r²SCAN gives MgAu4Al3 [I4/mmm] a CIELAB lightness of 92, a CIELAB a* of 0.00, a b* value of -1 and a C* value in CIELAB color space of 1.
r²SCAN predicts that V2Ga5 [P4/mbm] has a Bader volume averaged over V sites of 11.4 Å^3 and a Bader volume averaged over Ga sites of 17.1 Å^3.